DFT results

Compound & Space group & Case & Functional & Remark & Result \\
\hline
ordered Mg0.25Hg0.75S & #160 & +3% biaxial strain parallel to (11-20) & r2SCAN & - & a-axis length 4.217 Å; c lattice constant 41.75 Å; theoretical density 6.028 g/cm^3; average nearest-neighbor distance ⟨dNN⟩ 2.546 Å; shortest center-to-vertex distance in the S coordination polyhedron 2.485 Å; maximum first-shell bond length around sulfur 2.603 Å \\
H6InGaN2F6 & #8 & +2% biaxial strain parallel to (001) & mBJ & - & CBM effective mass 0.71 mₑ \\
C14H10B2Cl4O4 & #2 & - & r²SCAN+D3(BJ) & - & minimum optical phonon frequency ω_min at the Γ point (imaginary modes negative) 52.17 1/cm \\
Mo4GaTe4Se4 & F-43m & -1.5% biaxial strain in the (001) plane & TM & doubtful: the smearing may have much effect on the result & magnetic moment 0.1 μB/atom \\